Simulation summary

Task: estimate the SG4 result for In5AlAsP3Sb2 (Pm, no. 6).
Answer: ΔHf -0.10 eV per atom

Q: What does PET-OMat-S (machine-learned potential) give for the (110) surface of TiTa2NbC4 (P4/mmm, no. 123) (8.8 Å film)?
A: The γ_surf is 1.24 J/m^2.

Q: What does PET-MAD-S 1.6 (machine-learned potential) give for ScZrIrAg (F-43m, no. 216)?
A: The atomic volume is 18.4 Å³ per atom.

Q: What does optB88-vdW give for a (100) film of Nb8V2Mo (about 8 Å thick (on the ordered crystal's own axes), with Ta for the outermost V)?
A: The WF is 4.12 eV.

Task: estimate the GGA-PBEsol result for Pd4Co3CuO8 (R-3m, no. 166).
Answer: density of states within about 0.4 eV of the Fermi energy 0.494 states/eV per atom, spin polarization near the Fermi level -12.44 %, largest atomic spin magnetic moment 0.652 μ_B and mixing enthalpy with respect to R-3m PdCoO2 and R-3m PdCuO2 3.034 meV atom⁻¹

Q: What does GGA-PBEsol give for zinc replacing gallium (Zn_Ga) in VRh3Ga2 (P4/mmm, no. 123) (1 in 8)?
A: The density of states within about 0.4 eV of the Fermi energy is 0.586 states/eV per atom.

Q: What does r2SCAN+D3(BJ)+SOC give for a neutral Nb vacancy in NbWS3Se (Pm) (36-atom cell, from the pure elements) (remark: doubtful: it includes the strain energy of another functional's geometry)?
A: The defect formation enthalpy ΔHf is 6.91 eV.

Task: estimate the r²SCAN result for Cr8Co (I4/mmm).
Answer: ΔHf 0.29 eV per atom

Q: What does r²SCAN give for the (010) surface of TeO2 (Fdd2, no. 43) (7.9 Å film)?
A: The electron affinity (EA) is 2.69 eV.

Task: estimate the GGA-PBEsol result for a neutral barium vacancy (VBa) (9-fold site) in Ba8Pt5 (Amm2, no. 38) (26-atom cell, Pt-rich).
Answer: defect formation enthalpy ΔHf 0.68 eV

Q: What does r²SCAN give for Ba2IrAgN (P4/mmm, no. 123)?
A: The cell parameter a is 5.808 Å and the c is 3.772 Å.

Task: estimate the LDA result for the (110) surface of Mg4ZrAg5 (P4/mmm, no. 123) (6.8 Å film) (remark: doubtful: it includes the strain energy of another functional's geometry).
Answer: γ_surf 1.16 J/m^2

Q: What does HSE give for a neutral copper interstitial defect (Cu_i) in ordered TaWS0.5Se3.5 (Pm, no. 6) (24-atom cell)?
A: The density of states within about 0.4 eV of the Fermi energy is 0.303 states/eV per atom.

Q: What does GGA-PBEsol give for LaCe3Co2Ni2N2 (Fmmm, no. 69)?
A: The magnetic moment is 0.20 Bohr magnetons per atom.

Q: What does HSE give for Ba3RuPd4Au4 (P2, no. 3)?
A: The density of states within about 0.4 eV of the Fermi energy is 0.373 states/eV per atom.

Task: estimate the r²SCAN result for YAu4 (C2/m, no. 12).
Answer: atomic volume 19.1 Å³ per atom

Q: What does r²SCAN give for gold replacing iridium (AuIr) in RuIr2Si2 (P-3m1, no. 164) (1 in 12)?
A: The substitution energy E_sub is 0.88 eV.

Task: estimate the r2SCAN+rVV10 result for the (110) surface of Cs2ScAgF6 (Fm-3m) (12.6 Å film).
Answer: γ_surf 0.49 J/m^2

Task: estimate the r2SCAN50 result for BeHg3Te2S2 (Amm2, no. 38).
Answer: theoretical VBM–CBM gap 2.81 eV

Q: What does r2SCAN+rVV10 give for a neutral boron interstitial defect (B_i) in PtNi5GeSi5 (Pm, no. 6) (24-atom cell)?
A: The density of states within about 0.4 eV of the Fermi energy is 0.314 states/eV per atom.

Task: estimate the HISS result for the (010) surface of Sc2FeSi2 (C2/m) (5.9 Å film).
Answer: theoretical VBM–CBM gap 0.00 eV

Task: estimate the r²SCAN result for Hf3Mn2Ag (P4/mmm, no. 123) (remark: doubtful: it includes the strain energy of another functional's geometry).
Answer: ΔHf -0.03 eV per atom

Task: estimate the HSEsol result for manganese replacing scandium (MnSc) in AlB2-type ScB2 (1 in 8) (remark: doubtful).
Answer: cell spin magnetic moment 3.449 μ_B

Task: estimate the r²SCAN result for the (110) surface of ordered BaSe0.5Te0.5 (P4/mmm, no. 123) (13.5 Å film).
Answer: electron affinity (EA) 2.37 eV

Task: estimate the EV93 result for Nb2W2O11 (R-3m, no. 166).
Answer: theoretical VBM–CBM gap 2.53 eV

Q: What does rev-vdW-DF2 give for BiSb3S2Se2Te2 (Pm, no. 6)?
A: The ΔHf is -0.28 eV per atom.

Q: What does optB88-vdW give for gold replacing scandium (AuSc) in ScTe (P63/mmc, no. 194) (1 in 16)?
A: The density of states within about 0.4 eV of the Fermi energy is 0.698 states/eV per atom.

Q: What does r2SCAN+D3(BJ) give for the (110) surface of MnP-type IrSi (Pnma, no. 62) (9.8 Å film)?
A: The theoretical VBM–CBM gap is 0.00 eV.

Q: What does r2SCAN-L give for a neutral ruthenium vacancy (VRu) in Ru2Pt2NiAl5 (P4/mmm, no. 123) (40-atom cell)?
A: The density of states within about 0.4 eV of the Fermi energy is 0.355 states/eV per atom.

Q: What does GGA-PBEsol give for tantalum replacing scandium (TaSc) (3-fold site) in Sc4InN3 (P63/mmc, no. 194) (1 in 24)?
A: The density of states within about 0.4 eV of the Fermi energy is 0.264 states/eV per atom.

Q: What does PET-OMat-S (machine-learned potential) give for the (11-20) surface of ordered Cs0.8K0.2H (R-3m, no. 166) (6.5 Å film)?
A: The γ_surf is 0.20 J/m^2.

Q: What does r²SCAN give for a neutral molybdenum vacancy (VMo) (site 2 of 2) in MgMo4Ir5 (P4/mmm, no. 123) (40-atom cell)?
A: The average displacement of first-nearest-neighbor atoms away from the defect site is -0.054 Å and the displacement d_max of the most displaced host atom is 0.182 Å.